Simulation summary

r2SCAN+U gives GaV2O6 (space group P42nm) a m_e* of 5.90 m_e.

r2SCAN+rVV10 predicts that PSeBr (space group P21/c) has a m_e* of 1.10 m_e.

r2SCAN+rVV10 predicts that Li2NpSnCl8 (space group P-1) has a m_e* of 36.00 m_e.

r2SCAN+rVV10 gives Cs2RbNbBr8 (space group P2/m) a m_e* of 3.80 m_e.

DFT-r2SCAN gives Ca2Mg3H10 (space group C2/m) a m_e* of 0.81 m_e.

r2SCAN+rVV10 predicts that C2H8Li2N10O3 (space group P-1) has a m_e* of 6.40 m_e.

r2SCAN+U gives FeP4O11 (space group P-1) a m_e* of 0.61 m_e.

r2SCAN+U gives Li2MnF6 (space group P-3m1) a m_e* of 42.00 m_e.

DFT-r2SCAN predicts that Li6Rh2O7 (space group P-1) has a m_e* of 6.10 m_e.

r2SCAN+rVV10 gives Sr3Ca3TiS8 (space group R-3m) a m_e* of 3.20 m_e.

r2SCAN+rVV10 gives NaSm2US6 (space group R3) a m_e* of 14.00 m_e.

r2SCAN+U predicts that LiNiScF6 (space group P42nm) has a m_e* of 6.70 m_e.

r2SCAN+rVV10 gives C12H12F6N2O4Si (space group P21/c) a m_e* of 4.50 m_e.

r2SCAN+rVV10 predicts that KCaHoBr6 (space group P-31c) has a m_e* of 3.50 m_e.

DFT-r2SCAN gives TiMnCoGe (space group F-43m) a m_e* of 2.40 m_e.

r2SCAN+U+rVV10 predicts that CrI2Cl (space group C2/m) has a m_e* of 2.00 m_e.

DFT-r2SCAN gives Ag5(BF4)F4 (space group I-4) a m_e* of 0.53 m_e.

r2SCAN+rVV10 gives TlH2I (space group Pmmn) a m_e* of 0.43 m_e.

DFT-r2SCAN gives Na4Ce3HoS8 (space group R-3m) a m_e* of 1.30 m_e.

r2SCAN+rVV10 predicts that YAgP2S6 (space group P-31c) has a m_e* of 1.40 m_e.

r2SCAN+rVV10 gives Na2TiCl6 (space group R-3) a m_e* of 8.90 m_e.

DFT-r2SCAN predicts that RbEuO2 (space group R-3m) has a m_e* of 8.90 m_e.

r2SCAN+rVV10 predicts that CuNpCl6 (space group C2/m) has a m_e* of 13.00 m_e.

r2SCAN+rVV10 gives AgHg2AlTe4 (space group I-42m) a m_e* of 0.07 m_e.

r2SCAN+U gives Li6NiF8 (space group Fm-3m) a m_e* of 11.00 m_e.

r2SCAN+rVV10 gives C10H7N3O5Zn (space group Cc) a m_e* of 4.80 m_e.

DFT-r2SCAN predicts that Cs2RbAl3F12 (space group R-3m) has a m_e* of 0.49 m_e.

r2SCAN+rVV10 gives LuBr2Cl (space group C2) a m_e* of 0.96 m_e.

r2SCAN+rVV10 predicts that Na2PmAcTe4 (space group P2/m) has a m_e* of 0.50 m_e.

r2SCAN+U predicts that Ba2AlWO6 (space group I4/mmm) has a m_e* of 1.30 m_e.

r2SCAN+U predicts that SrNi2V2O8·2H2O (space group C2/m) has a m_e* of 16.00 m_e.

DFT-r2SCAN gives LiTlPaS3 (space group Cmcm) a m_e* of 6.00 m_e.